Calculated properties

| Compound | Functional | Remark | Adsorption energy ΔE_ads (exothermic negative) [eV] | Formation energy w.r.t. Al(s) + HF(g) + HI(g) + H2(g) [eV] |
|---|---|---|---|---|
| AlFI2 adsorbed on Al-terminated Al3Ta(110) | RPBE//rev-vdW-DF2 | the same calculation in rev-vdW-DF2 missed its lab check | -1.73 | -4.68 |